At the HISS level, Ba_Hf in m-HfO2 (N↑ − N↓ equivalent to 0 μB at q = 0 and 1 μB at q = -1) (remark: a lower electronic state was found; one charge is never the lowest (negative U); the carrier changes its orbital on the way; such barriers missed their lab check, and real ones can be far lower) shows an Eb (Marcus), electron capture, q = 0 of 0.04 eV.
According to TASK on r2SCAN+rVV10 geometries, the IrAl(110)/w-AlN(0001)/IrAl(110) heterostructure under short-circuit boundary conditions (ferroelectric: 8 cation layers, single domain, electrodes: CsCl-type IrAl strained to the ferroelectric, interfaces: abrupt) (remark: the same calculation in r2SCAN+rVV10 missed its lab check; the electrode is strained by up to 5.8%; sensitive to the k-mesh; includes any change in the interface's bonding) has a change in the interfacial barrier EC − EF on ferroelectric switching (P away from minus toward the electrode) of -0.05 eV.
According to PBE0-D3(BJ)//ωB97X-D3(BJ), the gas-phase dissociative electron attachment e⁻ + MoO2Cl(NEt2) → MoOCl(NEt2) + O⁻ (remark: not checked against measurements; a ground state's spin is unsure) has a 0 K thermochemical threshold energy of 4.97 eV.
According to transition-state theory on HSE06-D3(BJ)//r2SCAN+rVV10, the etch step H2O2(g) → H2O (near the surface, with no covalent bond to it) + O (on the site's own Si and its neighbour Si), with the surface's Si-Si parted (the first reaction of H2O2 near the Si-O back bond of (*O)(*Si)(*SiH)SiH; O inserted in one of its back bonds) on Si(100)-(2×1), with one H on each dimer atom (1.18 nm² cell) (remark: r2SCAN+rVV10 missed its lab check on barriers; another bond may react more easily) has a log10 reaction rate (s⁻¹ per free site, from gas, 1 Torr, 25 °C) of -8.1, a log10 reaction rate (s⁻¹ per free site, from gas, 1 Torr, 250 °C) of -3.6, a log10 reaction rate (s⁻¹ per free site, from gas, 1 Torr, 600 °C) of -1.0, a log10(k/s⁻¹) for barrier crossing from the adsorbed state at 25 °C of -2.1, a log10(k/s⁻¹) for barrier crossing from the adsorbed state at 250 °C of 4.1 and a log10(k/s⁻¹) for barrier crossing from the adsorbed state at 600 °C of 7.5.